Simulation summary

formula; symmetry; case; method; remark; result
C4Nb4Ti(001) slab; I4/m; 6.7 Å thick film; GGA-PBEsol; -; E_surf 1.97 J m⁻²
As4P3SY8; R-3m; Sb-for-P substitution (Sb_P), 1 out of 6; MACE-MPA-0 (machine-learned potential); -; energy of substitution 1.40 eV
N5Ti2W3; P-6m2; -; HSEsol+SOC; -; DOS within ~0.4 eV of EF 0.211 states/eV per atom
Al3Co3Ti2; P4mm; neutral Co vacancy (V_Co) (next to 2 Al, 6 Co and 4 Ti), 32-atom cell, μi = μi(pure element); r²SCAN-L; doubtful: it includes the strain energy of another functional's geometry; E_form 1.48 eV
B2 RuV(110) slab; -; 12.6 Å thick film; r²SCAN+SOC; -; E_surf 2.46 J m⁻²
La4MgSn4Zn3; C2/m; -; r²SCAN+SOC; -; formation energy -0.60 eV/atom
MnAu4Al2; I4/mmm; neutral Mn vacancy, 28-atom cell; HSE; doubtful; net magnetic moment of the simulation cell (spin only) 4.667 μ_B
CuOSSc(11-20) slab; R-3m; 3.6 Å thick film; HSE; -; calculated minimum direct energy gap 2.472 eV
GeMn2Ta; Fm-3m; -; r²SCAN+rVV10; -; net spin moment 1.29 μB/atom
InLaRu(10-10) slab; P-62m; 12.9 Å thick film; vdW-DF-cx; -; WF 2.22 eV
4Hc-Se2Ta; P63mc; Cd-for-Ta substitution (Cd_Ta) (site 1 of 2), 1 out of 12; r²SCAN; -; DOS within ~0.4 eV of EF 0.579 states/eV per atom
Al4NP3; Pm-3m; -; r²SCAN; -; "volumetric mass density 3.131 g/cm3; mean NN distance 2.424 Å; lattice constant a 4.848 Å; average bond length from N to its 6 closest atoms 2.424 Å; average bond length from P to its 6 closest atoms 2.424 Å"